the ligand redistribution SiH2I2(g) + SiCl(CH3)3(g) → SiHClI2(g) + SiH(CH3)3(g) was studied in transition-state theory with Eckart tunneling on ωB97M-V//ωB97X-D3(BJ) (remark: not checked against measurements), where its log10 of the ratio of reaction rate to collision rate at 100 °C in the high-pressure limit equals -30.1, its log10 of the ratio of reaction rate to collision rate at 200 °C in the high-pressure limit equals -25.0, its log10 of the ratio of reaction rate to collision rate at 300 °C in the high-pressure limit equals -21.6 and its log10 of the ratio of reaction rate to collision rate at 400 °C in the high-pressure limit equals -19.3.